Calculations on a substitutional fluorine impurity (F_O) in low-density (5.24 g cm⁻³) amorphous InGaZnO4 (O site with bond lengths of 2.02, 2.04 Å (O–Zn) and 2.22, 2.23 Å (O–In) before defect formation, εF at the CBM, μ = ½E(F2) and ½E(O2)) with HSE06 (relaxed in HSE06) (remark: a learned potential made the glass; not checked against measurements; one site in one model) yield a defect formation energy E^f[X^q] for q = +1 of -0.89 eV and a defect formation energy E^f[X^q] for q = -1 of 0.05 eV. Calculations on Mo(110) slab carrying adsorbed Mo(cyclo[CCHCHCHCHCH]) with optB88-vdW//rev-vdW-DF2 (remark: the same calculation in rev-vdW-DF2 missed its lab check) yield a formation energy with Mo(s), CH4(g) and H2(g) as reference states of 5.33 eV. Calculations on a substitutional chlorine impurity (Cl_O) in an amorphous oxide of Ga and Zn in the atomic ratio 1:2 (fourfold O site in the pristine host with Ga at 1.89 Å and Zn at 1.96, 2.01 and 2.02 Å, EF = EC, ½Cl2 and ½O2 as references) with r2SCAN meta-GGA (remark: a learned potential made the glass; not checked against measurements; one site in one model) yield a defect formation energy E^f[X^q] for q = +1 of 1.30 eV. Calculations on Hf(N(CH3)2)3(NH2) adsorbed on Hf/N-terminated HfN(100) with RPBE//rev-vdW-DF2 (remark: the same calculation in rev-vdW-DF2 missed its lab check) yield a ΔE_form (ref. Hf(s), CH4(g), NH3(g), H2(g)) of 3.87 eV. Calculations on SiCl2OCH(CH2N(CH3)2)(CH3) adsorbed on Ni/Si-terminated NiSi(010) (axes b < a < c) with r2SCAN+rVV10//rev-vdW-DF2 (remark: the same calculation in rev-vdW-DF2 missed its lab check; the surface itself rearranges) yield a formation energy (against CH4(g), NH3(g), H2O(g), SiH4(g), HCl(g) and H2(g)) of -0.15 eV. Calculations on interstitial O in amorphous In-Zn oxide (In:Zn = 5:1) (at a site where it rests at charge 0 as a peroxide ion, with O bonded to In at 2.11 Å, In at 2.27 Å, and O bonded to Zn at 2.15 Å, In at 2.23 Å, In at 2.23 Å, Fermi level at the conduction band minimum, against ½O2) with r2SCAN meta-GGA (remark: a learned potential made the glass; not checked against measurements, and a related check on crystals missed; one site in one model) yield a defect formation energy E^f[X^q] for q = 0 of 0.38 eV and a defect formation energy E^f[X^q] for q = -2 of -0.12 eV. Calculations on CH3CHCH3 adsorbed on Si-terminated C49-TiSi2(021) (axes a < c < b) with optB88-vdW//rev-vdW-DF2 (remark: the same calculation in rev-vdW-DF2 missed its lab check) yield a formation energy w.r.t. CH4(g) + H2(g) of 1.08 eV. Calculations on Me-amd adsorbed on Rh(111) (Me-amd: N,N'-dimethylacetamidinate) with optB88-vdW//rev-vdW-DF2 (remark: the same calculation in rev-vdW-DF2 missed its lab check) yield an energy of formation from CH4(g), NH3(g) and H2(g) of 2.84 eV.